Calculated properties

According to harmonic transition-state theory on optB88-vdW//rev-vdW-DF2, the splitting of surface-bound Mo(N(CH3)2)4 into the adsorbates Mo(CH3NCH2)(N(CH3)2)3 and H on the (110) face of molybdenum carrying 14.3 preadsorbed silicon atoms per nm² (in-plane cell area 1.75 nm²) (remark: the same calculation in rev-vdW-DF2 missed its lab check on clean surfaces' barriers) has a common logarithm of the reaction probability per molecule striking the surface from the gas at 300 °C of 0.0.